compound & case & theory & remark & result \\
\hline
In-Ga-Zn oxide (amorphous, 2:1:3 metal atomic ratio) & O atom (bonded to 2 In and 1 Zn; 3.01 Å from the defect) at an O vacancy holding one H (charge -1; as H on metal; the missing O was bonded to 2 In and 1 Zn; nearest metals Zn at 1.8 Å, In at 2.1 Å, In at 2.3 Å, In at 3.3 Å and In at 3.4 Å) & r²SCAN & not checked against measurements; a learned potential made the glass; metals trap two of the electrons, and in HSE06 such forms are almost never as stable as charge +1; includes a lasting rearrangement of the glass; without the cell's charged background, about 0.2 eV higher per unit of positive charge; with the core hole its sign may differ & initial-state O 1s core-level shift (CLS) from the mean O binding energy in the defect-free film -1.01 eV; initial-state oxygen 1s core-electron binding energy minus that of the same atom without the defect 0.15 eV \\
In-Ga-Zn oxide (amorphous, 1:1:2 metal atomic ratio) & O atom (bonded to 1 In and 2 Zn; 3.42 Å from the defect) at interstitial H (charge +1; as a hydroxyl; nearest metals Zn at 2.5 Å, Zn at 2.6 Å, In at 2.7 Å, In at 2.8 Å and Ga at 2.9 Å) & r²SCAN & not checked against measurements; a learned potential made the glass; includes a lasting rearrangement of the glass; without the cell's charged background, about 0.2 eV higher per unit of positive charge; with the core hole its sign may differ & initial-state O 1s core-level shift (CLS) from the mean O binding energy in the defect-free film -0.28 eV; initial-state oxygen 1s core-electron binding energy minus that of the same atom without the defect -0.08 eV \\
amorphous InGaZnO4 & O atom (bonded to 2 Ga and 1 Zn; to 1 In, 2 Ga and 1 Zn without the defect; 3.83 Å from the defect) at interstitial H (charge -1; as a hydroxyl; nearest metals Ga at 2.4 Å, Ga at 2.5 Å, Zn at 2.8 Å, Ga at 2.9 Å and Ga at 3.1 Å) & r²SCAN & not checked against measurements; a learned potential made the glass; metals trap two of the electrons, and in HSE06 such forms are almost never as stable as charge +1; without the cell's charged background, about 0.2 eV higher per unit of positive charge; with the core hole its sign may differ & initial-state O 1s core-level shift (CLS) from the mean O binding energy in the defect-free film -0.48 eV; initial-state oxygen 1s core-electron binding energy minus that of the same atom without the defect -0.41 eV \\
In-Ga-Zn oxide (amorphous, 1:3:2 metal atomic ratio) & O atom (bonded to 1 In and 2 Ga; 2.46 Å from the defect) at an O vacancy (charge 0; the missing O was bonded to 1 In and 3 Ga; nearest metals Ga at 1.4 Å, Ga at 1.5 Å, Ga at 2.4 Å, In at 2.4 Å and Ga at 3.2 Å) & r²SCAN & not checked against measurements; a learned potential made the glass; with the core hole its sign may differ & initial-state O 1s core-level shift (CLS) from the mean O binding energy in the defect-free film 0.12 eV; initial-state oxygen 1s core-electron binding energy minus that of the same atom without the defect 0.20 eV \\
In-Ga-Zn oxide (amorphous, 2:1:1 metal atomic ratio) & O atom (neighbours Ga at 1.84 Å (which has 4 O), In at 2.13 Å (6 O), In at 2.19 Å (6 O); 2.58 Å from the defect) at interstitial H (charge -1; as H on metal; nearest metals In at 1.8 Å, Ga at 2.6 Å, Zn at 2.7 Å, Zn at 2.7 Å and In at 2.7 Å) & r²SCAN & not checked against measurements; a learned potential made the glass; usually not the lowest form at this charge; includes a lasting rearrangement of the glass; without the cell's charged background, about 0.2 eV higher per unit of positive charge; with the core hole its sign may differ & initial-state O 1s core-level shift (CLS) from the mean O binding energy in the defect-free film -0.55 eV; initial-state oxygen 1s core-electron binding energy minus that of the same atom without the defect -0.95 eV \\
amorphous In-Ga-Zn oxide (In:Ga:Zn = 1:4:1) & O atom (bonded to 1 In and 2 Ga; 2.61 Å from the defect) at an O vacancy (charge 0; the missing O was bonded to 1 In and 1 Ga; nearest metals Ga at 1.6 Å, In at 1.7 Å, Ga at 2.8 Å, Zn at 3.0 Å and Ga at 3.7 Å) & r²SCAN & not checked against measurements; a learned potential made the glass; with the core hole its sign may differ & initial-state O 1s core-level shift (CLS) from the mean O binding energy in the defect-free film 0.07 eV; initial-state oxygen 1s core-electron binding energy minus that of the same atom without the defect 0.27 eV \\
In-Ga-Zn oxide (amorphous, 4:2:3 metal atomic ratio) & O atom (bonded to 3 In; 3.15 Å from the defect) at an O vacancy holding one H (charge -1; as H on metal; the missing O was bonded to 2 In and 1 Zn; nearest metals In at 1.7 Å, In at 2.1 Å, Zn at 2.1 Å, In at 3.4 Å and In at 3.5 Å) & r²SCAN & not checked against measurements; a learned potential made the glass; metals trap two of the electrons, and in HSE06 such forms are almost never as stable as charge +1; without the cell's charged background, about 0.2 eV higher per unit of positive charge; with the core hole its sign may differ & initial-state O 1s core-level shift (CLS) from the mean O binding energy in the defect-free film -0.16 eV; initial-state oxygen 1s core-electron binding energy minus that of the same atom without the defect -0.31 eV \\
In-Ga-Zn oxide (amorphous, 1:2:1 metal atomic ratio) & O atom (bonded to 1 Ga and 2 Zn; 2.93 Å from the defect) at interstitial H (charge -1; as H on metal; nearest metals Zn at 1.7 Å, Ga at 1.9 Å, Ga at 2.5 Å, Ga at 2.8 Å and Zn at 3.1 Å) & r²SCAN & not checked against measurements; a learned potential made the glass; usually not the lowest form at this charge; includes a lasting rearrangement of the glass; without the cell's charged background, about 0.2 eV higher per unit of positive charge; with the core hole its sign may differ & initial-state O 1s core-level shift (CLS) from the mean O binding energy in the defect-free film -0.36 eV; initial-state oxygen 1s core-electron binding energy minus that of the same atom without the defect -0.11 eV \\
In-Ga-Zn oxide (amorphous, 1:3:6 metal atomic ratio) & O atom (bonded to 1 In, 1 Ga and 2 Zn; to 1 In, 1 Ga and 1 Zn without the defect; 3.38 Å from the defect) at interstitial H (charge -1; as H on metal; nearest metals Zn at 1.7 Å, In at 1.9 Å, Zn at 2.8 Å, Zn at 2.9 Å and Zn at 3.2 Å) & r²SCAN & not checked against measurements; a learned potential made the glass; usually not the lowest form at this charge; without the cell's charged background, about 0.2 eV higher per unit of positive charge; with the core hole its sign may differ & initial-state O 1s core-level shift (CLS) from the mean O binding energy in the defect-free film -0.16 eV; initial-state oxygen 1s core-electron binding energy minus that of the same atom without the defect -0.14 eV \\
non-crystalline In-Zn oxide of metal composition In:Zn = 1:5 & O atom (bonded to 4 Zn; 2.98 Å from the defect) at interstitial H (charge +1; as a hydroxyl; nearest metals Zn at 2.5 Å, Zn at 2.5 Å, Zn at 2.6 Å, Zn at 2.7 Å and Zn at 2.8 Å) & r²SCAN & not checked against measurements; a learned potential made the glass; includes a lasting rearrangement of the glass; without the cell's charged background, about 0.2 eV higher per unit of positive charge; with the core hole its sign may differ & initial-state O 1s core-level shift (CLS) from the mean O binding energy in the defect-free film -0.15 eV; initial-state oxygen 1s core-electron binding energy minus that of the same atom without the defect 0.11 eV \\
non-crystalline In-Zn oxide of metal composition In:Zn = 2:1 & O atom (bonded to 4 In; 2.44 Å from the defect) at an O vacancy holding two H (charge 0; as two H on metals; the missing O was bonded to 4 In; nearest metals In at 2.1 Å, In at 2.2 Å, In at 2.7 Å, In at 3.0 Å and In at 3.5 Å) & r²SCAN & not checked against measurements; a learned potential made the glass; the structure isn't a minimum in HSE06; with the core hole its sign may differ & initial-state O 1s core-level shift (CLS) from the mean O binding energy in the defect-free film 0.80 eV; initial-state oxygen 1s core-electron binding energy minus that of the same atom without the defect 0.56 eV \\
non-crystalline Ga-Zn oxide of metal composition Ga:Zn = 5:1 & O atom (bonded to 3 Ga; 2.94 Å from the defect) at interstitial H (charge +1; as a hydroxyl; nearest metals Ga at 2.4 Å, Zn at 2.4 Å, Ga at 2.6 Å, Ga at 3.1 Å and Ga at 3.2 Å) & r²SCAN & not checked against measurements; a learned potential made the glass; without the cell's charged background, about 0.2 eV higher per unit of positive charge; with the core hole its sign may differ & initial-state O 1s core-level shift (CLS) from the mean O binding energy in the defect-free film 0.73 eV; initial-state oxygen 1s core-electron binding energy minus that of the same atom without the defect 0.16 eV \\
amorphous In-Ga-Zn oxide (In:Ga:Zn = 2:1:2) & O atom (bonded to 3 In and 1 Zn; 3.34 Å from the defect) at interstitial H (charge -1; as a hydroxyl; nearest metals Zn at 2.4 Å, Zn at 2.4 Å, Zn at 2.6 Å, In at 2.9 Å and In at 3.0 Å) & r²SCAN & not checked against measurements; a learned potential made the glass; it may ionize in a larger cell; metals trap two of the electrons, and in HSE06 such forms are almost never as stable as charge +1; includes a lasting rearrangement of the glass; without the cell's charged background, about 0.2 eV higher per unit of positive charge; with the core hole its sign may differ & initial-state O 1s core-level shift (CLS) from the mean O binding energy in the defect-free film -0.30 eV; initial-state oxygen 1s core-electron binding energy minus that of the same atom without the defect -0.54 eV \\
In-Ga-Zn oxide (amorphous, 4:1:1 metal atomic ratio) & O atom (bonded to 2 In and 2 Zn; 3.63 Å from the defect) at interstitial H (charge +1; as a hydroxyl; nearest metals Zn at 2.4 Å, In at 2.5 Å, In at 2.6 Å, In at 2.7 Å and In at 2.7 Å) & r²SCAN & not checked against measurements; a learned potential made the glass; without the cell's charged background, about 0.2 eV higher per unit of positive charge; with the core hole its sign may differ & initial-state O 1s core-level shift (CLS) from the mean O binding energy in the defect-free film -0.03 eV; initial-state oxygen 1s core-electron binding energy minus that of the same atom without the defect 0.15 eV \\
In-Ga-Zn oxide (amorphous, 5:1:3 metal atomic ratio) & O atom (bonded to 1 In, 1 Ga and 1 Zn; 3.04 Å from the defect) at an O vacancy holding one H (charge +1; as H on metal; the missing O was bonded to 2 In, 1 Ga and 1 Zn; nearest metals Ga at 2.0 Å, In at 2.3 Å, In at 2.5 Å, Zn at 2.5 Å and In at 3.4 Å) & r²SCAN & not checked against measurements; a learned potential made the glass; without the cell's charged background, about 0.2 eV higher per unit of positive charge; with the core hole its sign may differ & initial-state O 1s core-level shift (CLS) from the mean O binding energy in the defect-free film 0.22 eV; initial-state oxygen 1s core-electron binding energy minus that of the same atom without the defect 0.20 eV \\
In-Ga-Zn oxide (amorphous, 1:1:4 metal atomic ratio) & O atom (bonded to 1 Ga and 3 Zn; 3.78 Å from the defect) at interstitial H (charge -1; as a hydroxyl; nearest metals Zn at 2.5 Å, Zn at 2.5 Å, Zn at 2.5 Å, Zn at 2.6 Å and Zn at 3.1 Å) & r²SCAN & not checked against measurements; a learned potential made the glass; metals trap two of the electrons, and in HSE06 such forms are almost never as stable as charge +1; without the cell's charged background, about 0.2 eV higher per unit of positive charge; with the core hole its sign may differ & initial-state O 1s core-level shift (CLS) from the mean O binding energy in the defect-free film -0.38 eV; initial-state oxygen 1s core-electron binding energy minus that of the same atom without the defect 0.00 eV \\
non-crystalline In-Ga oxide of metal composition In:Ga = 1:1 & O atom (bonded to 1 In and 2 Ga; 1.78 Å from the defect) at interstitial H (charge +1; as a hydroxyl; nearest metals In at 2.6 Å, In at 2.7 Å, Ga at 2.8 Å, In at 2.8 Å and Ga at 2.9 Å) & r²SCAN & not checked against measurements; a learned potential made the glass; without the cell's charged background, about 0.2 eV higher per unit of positive charge; with the core hole its sign may differ & initial-state O 1s core-level shift (CLS) from the mean O binding energy in the defect-free film 0.83 eV; initial-state oxygen 1s core-electron binding energy minus that of the same atom without the defect 0.45 eV \\
In-Ga-Zn oxide (amorphous, 3:1:1 metal atomic ratio) & O atom (bonded to 1 In and 2 Ga; 2.94 Å from the defect) at an O vacancy holding one H (charge +1; as H on metal; the missing O was bonded to 3 In; nearest metals In at 2.0 Å, In at 2.1 Å, In at 2.2 Å, In at 3.2 Å and Ga at 3.6 Å) & r²SCAN & not checked against measurements; a learned potential made the glass; without the cell's charged background, about 0.2 eV higher per unit of positive charge; with the core hole its sign may differ & initial-state O 1s core-level shift (CLS) from the mean O binding energy in the defect-free film 0.01 eV; initial-state oxygen 1s core-electron binding energy minus that of the same atom without the defect 0.19 eV \\
amorphous In-Ga oxide (In:Ga = 3:1) & O vacancy holding one H (charge +1) & r²SCAN & not checked against measurements; a learned potential made the glass; without the cell's charged background, about 0.2 eV higher per unit of positive charge; with the core hole its sign may differ; some sites include a lasting rearrangement of the glass & average over 12 defect sites of the mean initial-state O 1s core-level binding-energy shift of O atoms within 4 Å of the defect, relative to the same atoms without the defect 0.09 eV; ΔBE(O 1s) (initial state, with defect minus without for the same atoms, mean over O at r ≤ 4 Å from the defect, min over 12 sites) -0.03 eV; initial-state O 1s BE shift (avg. over O within 4 Å of the defect vs. same atoms without it, max. of 12 sites) 0.21 eV \\
non-crystalline In-Zn oxide of metal composition In:Zn = 1:3 & O atom (of a hydroxyl; neighbours Zn at 1.96 Å (which has 4 O), In at 2.13 Å (6 O); H at 0.966 Å; 0.97 Å from the defect) at interstitial H (charge -1; as a hydroxyl; nearest metals Zn at 2.4 Å, In at 2.5 Å, Zn at 2.6 Å, In at 2.6 Å and Zn at 2.8 Å) & r²SCAN & not checked against measurements; a learned potential made the glass; metals trap two of the electrons, and in HSE06 such forms are almost never as stable as charge +1; includes a lasting rearrangement of the glass; without the cell's charged background, about 0.2 eV higher per unit of positive charge; with the core hole its sign may differ & initial-state O 1s core-level shift (CLS) from the mean O binding energy in the defect-free film 0.39 eV; initial-state oxygen 1s core-electron binding energy minus that of the same atom without the defect 1.05 eV \\
non-crystalline Ga-Zn oxide of metal composition Ga:Zn = 1:5 & O atom (bonded to 4 Zn; 3.08 Å from the defect) at interstitial H (charge -1; as H on metal; nearest metals Zn at 1.6 Å, Zn at 1.8 Å, Zn at 1.9 Å, Zn at 3.3 Å and Zn at 3.4 Å) & r²SCAN & not checked against measurements; a learned potential made the glass; usually not the lowest form at this charge; without the cell's charged background, about 0.2 eV higher per unit of positive charge; with the core hole its sign may differ & initial-state O 1s core-level shift (CLS) from the mean O binding energy in the defect-free film -0.09 eV; initial-state oxygen 1s core-electron binding energy minus that of the same atom without the defect 0.11 eV \\
non-crystalline In-Zn oxide of metal composition In:Zn = 1:1 & O atom (bonded to 2 In and 2 Zn; 2.84 Å from the defect) at interstitial H (charge -1; as H on metal; nearest metals In at 1.8 Å, Zn at 2.3 Å, Zn at 2.6 Å, Zn at 2.7 Å and In at 3.2 Å) & r²SCAN & not checked against measurements; a learned potential made the glass; usually not the lowest form at this charge; without the cell's charged background, about 0.2 eV higher per unit of positive charge; with the core hole its sign may differ & initial-state O 1s core-level shift (CLS) from the mean O binding energy in the defect-free film 0.07 eV; initial-state oxygen 1s core-electron binding energy minus that of the same atom without the defect -0.07 eV \\
Ga$_{2}$O$_{3}$ (amorphous) & O atom (bonded to 3 Ga; 3.00 Å from the defect) at an O vacancy (charge +2; the missing O was bonded to 3 Ga; nearest metals Ga at 2.4 Å, Ga at 2.4 Å, Ga at 3.0 Å, Ga at 3.2 Å and Ga at 3.5 Å) & r²SCAN & not checked against measurements; a learned potential made the glass; includes a lasting rearrangement of the glass; without the cell's charged background, about 0.2 eV higher per unit of positive charge; with the core hole its sign may differ & initial-state O 1s core-level shift (CLS) from the mean O binding energy in the defect-free film 0.10 eV; initial-state oxygen 1s core-electron binding energy minus that of the same atom without the defect 0.12 eV \\
In-Ga-Zn oxide (amorphous, 10:1:1 metal atomic ratio) & O atom (bonded to 4 In; 3.82 Å from the defect) at an O vacancy holding one H (charge +1; as H on metal; the missing O was bonded to 3 In; nearest metals In at 1.9 Å, In at 2.2 Å, In at 2.8 Å, In at 3.3 Å and In at 3.6 Å) & r²SCAN & not checked against measurements; a learned potential made the glass; without the cell's charged background, about 0.2 eV higher per unit of positive charge; with the core hole its sign may differ & initial-state O 1s core-level shift (CLS) from the mean O binding energy in the defect-free film -0.13 eV; initial-state oxygen 1s core-electron binding energy minus that of the same atom without the defect 0.09 eV \\